DFT-r2SCAN gives Hf$_2$Zr$_2$Nb$_3$N$_7$(001) surface (space group C2/m, No. 12) (14.0 Å thick film) a γ$_{surf}$ of 2.14 J m-2.
r2SCAN+D4 predicts that the (100) surface of Na4OI2 (space group I4/mmm) (11.6 Å film) has a γ$_{surf}$ of 0.35 J m-2.
DFT-PBEsol gives LaRhAsF(101) surface (space group P4/nmm, No. 129) (3.6 Å thick film) a γ$_{surf}$ of 0.95 J m-2.
DFT-PBEsol gives Zr$_6$Mn$_7$(10$\bar{1}$1) surface (space group R$\bar{3}$m, No. 166) (4.2 Å thick film) a γ$_{surf}$ of 2.43 J m-2.